| Formula | Symmetry | Case | Theory | Remark | Surface energy [J/m²] | observed |
|---|---|---|---|---|---|---|
| NiCu | P-6m2, no. 187 | (11-20) surface, film 4.9 angstroms in thickness | EAM (force field) | - | 2.78 | - |
| CoPt2Ni | Pmmm | (110) surface, 6.5 Å film | r²SCAN | doubtful: it includes the strain energy of another functional's geometry | 1.76 | - |
| Ta3N5 | Cmcm, no. 63 | (001) surface, film 10.2 angstroms in thickness | optB88-vdW | doubtful: it includes the strain energy of another functional's geometry | 1.88 | - |
| TiTaSi2 | Immm, no. 71 | (100) surface, film 8.9 angstroms in thickness | PET-MAD-S 1.6 (machine-learned potential) | - | 2.07 | - |
| AlB2 | P6/mmm, no. 191 | (11-20) surface, film 9.0 angstroms in thickness | PET-MAD-S 1.6 (machine-learned potential) | - | 2.40 | - |
| CaAgAs | P63/mmc, no. 194 | (11-20) surface, film 8.8 angstroms in thickness | PBE+D3(BJ) | doubtful: it includes the strain energy of another functional's geometry | 1.19 | - |
| Ga2AlAsSb2 | Imm2, no. 44 | (100) surface, film 4.3 angstroms in thickness | PET-MAD-S 1.6 (machine-learned potential) | - | 0.54 | - |
| SiC | Pmma, no. 51 | (100) surface, film 4.5 angstroms in thickness | Tersoff (force field) | - | 1.62 | SiC (hexagonal, P63mc): mean surface energy = 3 J/m² |
| WP2 | Cmc21, no. 36 | (010) surface, film 22.3 angstroms in thickness | r²SCAN | doubtful: it includes the strain energy of another functional's geometry | 1.54 | - |
| HfN | P63/mmc, no. 194 | (10-10) surface, film 10.8 angstroms in thickness | LDA | doubtful: it includes the strain energy of another functional's geometry | 2.80 | - |
| Ca3H2I4 | I4/mmm, no. 139 | (100) surface, film 4.5 angstroms in thickness | MACE-MPA-0+D3(BJ) (machine-learned potential) | - | 0.35 | - |
| CaF2-type CoSi2 | - | (110) surface, film 7.5 angstroms in thickness | PET-MAD-S 1.6 (machine-learned potential) | - | 1.83 | - |